DFT results

compound; system; theory; remark; result
Ag diffusion along the coincidence interface of Cu(111) with Ta-terminated trigonal Ta2N(0001); matched at 13:9 surface cells, rotated by 13.9°, Ta2N strained by -1.2% and -1.2%; RPBE; "the same calculation in r2SCAN missed its lab check; an idealized interface"; energy change on segregation from the lowest-energy site in bulk Cu (negative if energetically favourable) -0.35 eV
Si2Cl6 adsorbed on the Cl-precovered (6.8 nm⁻²), Co/Si-terminated CoSi(100) surface; 1.17 nm² cell; rev-vdW-DF2; "this method missed its lab check on clean surfaces; an adsorbed state may be short-lived; it binds differently on the clean surface"; ΔΔE_ads vs. clean surface (positive = weaker binding) 1.28 eV
hydroxyl-terminated wurtzite ZnO(0001) with bridging OH at a surface density of 5.6 nm⁻²; "C atom (in C2H5OZn; bonded to 2 H, O and C) of the adsorbed product of the step O-ZnEt* + N2O → O-Zn(OEt)* + N2 (earlier: ZnEt2 binds at O-H and loses Et as C2H6), coverage 0.92 per nm²"; HSE06 ΔSCF on r2SCAN+rVV10 geometries; "not checked against measurements; the slab has an unscreened polarization field; the product may have lower forms"; core-level C 1s binding-energy shift relative to C bonded to 3 H and C in gaseous ZnEt2 -1.06 eV
GeO2 film on the Ge(001) substrate; "O vacancy (charge 0; 0.1 Å into the amorphous GeO2 from the interface; nearest its centre are Ge at 1.4 Å, Ge at 1.5 Å and O at 2.2 Å) in a stack"; PBEsol on HSE06 geometries; "atoms' shifts narrowly missed their lab check; one small model of the interface"; "initial-state Ge 2p BE with the defect minus that without it, for one atom 4.3 Å from the defect center -0.03 eV; initial-state Ge 2p BE shift due to the defect for the atom with the lower of 2 distinct values 4.4 Å from its center -0.12 eV; initial-state ΔBE(Ge 2p) due to the defect (single atom, higher ΔBE of 2 site types 4.4 Å from defect center) -0.06 eV"